Within r2SCAN, interstitial O paired with Cu substituting for Rh in cubic rhodium [Fm3̄m] (3.17 Å pair in a 108-site cell, 2 host atoms common to both first shells, O–Rh coordination number 4) is found to have a nearest O–Rh separation of 1.91 angstrom.